First-principles data

With r²SCAN+rVV10, we obtain for Hf(NMe2)4/Ti(0001) (coverage 0.84 per nm², intact) (remark: may include a change of the slab's magnetic state; the slab's magnetism is unchecked; the slab's magnetism is probably much exaggerated; at best metastable, as a reacted form is lower in r2SCAN+rVV10) a work function change upon adsorption of -1.10 eV and an absolute value of the Hirshfeld magnetic moment on the adsorbate of 0.70 μB.